CaAu$_{8}$ in I4/mmm, no. 139 | r2SCAN | shortest Au–Au bond length 2.87 Å | Ca–Au nearest-neighbor distance 2.93 Å
RbBa$_{2}$NpO$_{5}$ in Immm, no. 71 | r²SCAN+U | Np–O nearest-neighbor distance 2.13 Å | Ba–O nearest-neighbor distance 2.60 Å | Rb–O nearest-neighbor distance 3.28 Å